First-principles data

formula & case & functional & mean Mg-O bond length [Å] & mean Mg-N bond length [Å] & mean bridged Mg-Mg distance [Å] & shortest intermolecular d(H···H) [Å] & shortest intermolecular d(O···H) [Å] & shortest intermolecular d(C···C) [Å] \\
\hline
solid Mg2(dmamp)2(acac)2 & crystalline molecular solid, P$\bar{1}$ symmetry, primitive-cell Z = 1 & rev-vdW-DF2 & 2.002 & 2.269 & 3.025 & 2.14 & 2.53 & 3.37 \\